| Formula | Symmetry | Method | Shear modulus [GPa] | Young's modulus [GPa] | Poisson ratio | Density [g/cm³] | Hydrostatic bulk modulus [GPa] | Universal anisotropy index |
|---|---|---|---|---|---|---|---|---|
| monoclinic ScPt2 | C2/m | DFT-r2SCAN | 75.7 | 200 | 0.32 | 14.7 | 184 | 0.49 |
| triclinic MnIn2GaO6 | P1 | r2SCAN+U | 75.5 | 198 | 0.31 | 6.66 | 166 | 0.31 |
| orthorhombic Ir2CuB | Cmcm | DFT-r2SCAN | 99.7 | 266 | 0.33 | 16.1 | 257 | 1.0 |
| triclinic C8H10FeN4O6S2 | P-1 | r2SCAN+rVV10 | 14.1 | 37.1 | 0.31 | 2.08 | 28.9 | 5.6 |
| tetragonal Ti2WGa | P4/mmm | DFT-r2SCAN | 78.3 | 202 | 0.29 | 9.18 | 159 | 0.11 |
| ZnIn2SnAs4 | I-42m | r2SCAN+rVV10 | 31.6 | 81.0 | 0.28 | 5.58 | 62.1 | 0.66 |
| monoclinic K2Cd2O3 | P2_1/c | DFT-r2SCAN | 17.9 | 48.4 | 0.35 | 4.58 | 53.9 | 0.63 |
| tetragonal FePdAl2 | P4/mmm | DFT-r2SCAN | 94.6 | 234 | 0.24 | 6.91 | 148 | 0.30 |
| orthorhombic ScMg3Ag2 | Pmc2_1 | DFT-r2SCAN | 21.9 | 58.3 | 0.33 | 4.57 | 56.5 | 1.1 |
| triclinic Sr7V4Te12O41 | P-1 | DFT-r2SCAN | 23.4 | 58.8 | 0.26 | 4.88 | 38.3 | 1.2 |
| monoclinic CaLaCrMoO6 | Pc | r2SCAN+U | 84.5 | 220 | 0.30 | 5.87 | 186 | 0.34 |
| CrRu5Al4 | P4/mmm | DFT-r2SCAN | 125 | 316 | 0.27 | 8.37 | 225 | 0.13 |